Mg3PtPd2Ga3 in P-62m, No. 189, (10-10)-oriented surface, 18.0 Å thick film | r2SCAN | mean distance to the nearest neighbour 2.615 Å | distance between the film's outermost nuclei 16.53 Å | shortest distance between two atoms 2.516 Å
Sc4GaC2Bi in P-6m2, No. 187, (11-20)-oriented surface, 5.0 Å thick film | r2SCAN | mean distance to the nearest neighbour 2.327 Å | distance between the film's outermost nuclei 4.244 Å | shortest distance between two atoms 2.104 Å
CaNiAl in Pbcm, No. 57, (010)-oriented surface, 11.2 Å thick film | r2SCAN | mean distance to the nearest neighbour 2.567 Å | distance between the film's outermost nuclei 10.37 Å | shortest distance between two atoms 2.322 Å
Rb2CuAuCl6 in I4/mmm, (100) surface, 3.5 Å film | HSE06 | mean distance to the nearest neighbour 2.461 Å | distance between the film's outermost nuclei 3.224 Å | shortest distance between two atoms 2.098 Å
Ta4AlGe in I422, (100) surface, 12.5 Å film | r2SCAN | mean distance to the nearest neighbour 2.624 Å | distance between the film's outermost nuclei 10.46 Å | shortest distance between two atoms 2.556 Å
Sc2FeCo3, (10-10) film, about 8 Å thick (on the ordered crystal's own axes), with Nb for the outermost Sc | PBEsol | mean distance to the nearest neighbour 2.443 Å | height between the outermost atoms 6.935 Å | distance from a replaced site to the nearest atom of the rest of the film 2.595 Å
Cd4ZnS4Se in Imm2, (010) surface, 8.1 Å film | HSE06 | mean distance to the nearest neighbour 2.450 Å | distance between the film's outermost nuclei 6.776 Å | shortest distance between two atoms 2.304 Å
Sr2Bi2O2Se3 in C2/m, No. 12, (010)-oriented surface, 4.1 Å thick film | r2SCAN | mean distance to the nearest neighbour 2.333 Å | distance between the film's outermost nuclei 2.543 Å | shortest distance between two atoms 2.080 Å
Sc2Co3Al in P6_3/mmc, No. 194, (10-10)-oriented surface, 13.0 Å thick film | PBEsol | mean distance to the nearest neighbour 2.462 Å | distance between the film's outermost nuclei 11.63 Å | shortest distance between two atoms 2.233 Å
La2SnO, slab model of the (001) surface, approximately 9 Å thick, indexed in the ordered unit cell, with Lu on the outermost La sites | PBEsol | mean distance to the nearest neighbour 2.483 Å | height between the outermost atoms 5.764 Å | distance from a replaced site to the nearest atom of the rest of the film 2.049 Å
Fe3GeTe2 in P63/mmc, sheet, 2 layers | r2SCAN+D3(BJ) | mean distance to the nearest neighbour 2.455 Å | height between the outermost atoms 13.47 Å | mean spacing of the layers 8.250 Å
NbVO5 in P4/nmm, (100) surface, 10.2 Å film | HSE06 | mean distance to the nearest neighbour 1.708 Å | distance between the film's outermost nuclei 9.280 Å | shortest distance between two atoms 1.566 Å
Pd6SnSb2 in P-62m, No. 189, (10-10)-oriented surface, 12.9 Å thick film | r2SCAN | mean distance to the nearest neighbour 2.676 Å | distance between the film's outermost nuclei 10.85 Å | shortest distance between two atoms 2.595 Å
TaSnSe2 in P-6m2, No. 187, (11-20)-oriented surface, 5.1 Å thick film | r2SCAN | mean distance to the nearest neighbour 2.637 Å | distance between the film's outermost nuclei 3.896 Å | shortest distance between two atoms 2.490 Å
Be2SnGeP4 in I-4, No. 82, (100)-oriented surface, 10.5 Å thick film | r2SCAN | mean distance to the nearest neighbour 2.217 Å | distance between the film's outermost nuclei 10.54 Å | shortest distance between two atoms 2.092 Å
Y2Au2Bi in P4/mbm, No. 127, (101)-oriented surface, 10.3 Å thick film | r2SCAN | mean distance to the nearest neighbour 2.886 Å | distance between the film's outermost nuclei 9.263 Å | shortest distance between two atoms 2.787 Å
CrNi2 in I4/mmm, No. 139, (001)-oriented surface, 21.3 Å thick film | r2SCAN | mean distance to the nearest neighbour 2.432 Å | distance between the film's outermost nuclei 19.49 Å | shortest distance between two atoms 2.422 Å
K3Cl2I in P-3m1, (11-20) surface, 11.4 Å film | HSE06 | mean distance to the nearest neighbour 3.168 Å | distance between the film's outermost nuclei 10.04 Å | shortest distance between two atoms 3.072 Å
Cs2NaVO4 in P2_1/m, No. 11, (010)-oriented surface, 12.3 Å thick film | r2SCAN | mean distance to the nearest neighbour 2.099 Å | distance between the film's outermost nuclei 11.25 Å | shortest distance between two atoms 1.689 Å
LaFe2Si, (11-20) film, about 8 Å thick (on the ordered crystal's own axes), with Mn for the outermost Fe | PBEsol | mean distance to the nearest neighbour 2.456 Å | height between the outermost atoms 6.172 Å | distance from a replaced site to the nearest atom of the rest of the film 2.356 Å
Bi2AsSe in R-3m, No. 166, (11-20)-oriented surface, 10.2 Å thick film | r2SCAN | mean distance to the nearest neighbour 2.858 Å | distance between the film's outermost nuclei 8.781 Å | shortest distance between two atoms 2.772 Å
Ba3Mg2 in P4/mmm, No. 123, (110)-oriented surface, 9.1 Å thick film | r2SCAN | mean distance to the nearest neighbour 3.772 Å | distance between the film's outermost nuclei 6.356 Å | shortest distance between two atoms 3.614 Å
Ru2PtCuAl2 in P4/mmm, No. 123, (110)-oriented surface, 4.3 Å thick film | r2SCAN | mean distance to the nearest neighbour 2.525 Å | distance between the film's outermost nuclei 3.207 Å | shortest distance between two atoms 2.486 Å
VMo4 in C2/m, No. 12, (001)-oriented surface, 8.0 Å thick film | r2SCAN | mean distance to the nearest neighbour 2.533 Å | distance between the film's outermost nuclei 6.903 Å | shortest distance between two atoms 2.430 Å